Simulation summary

Crystal & Space group & Theory & Calculated largest spacing between adjacent energy levels near the Fermi level [eV] & Calculated gap between the highest occupied and lowest unoccupied levels [eV] \\
\hline
NaAuSe2 & P21/c, no. 14 & TM & 1.032 & 1.032 \\